First-principles data

Task: estimate the HSE06 result for rhombohedral K3Au3As2 in No. 166.
Answer: calculated Eg^dir 1.39 eV

Task: estimate the r²SCAN result for hexagonal LiBaP in No. 187.
Answer: cell volume per atom 25.4 Å³/atom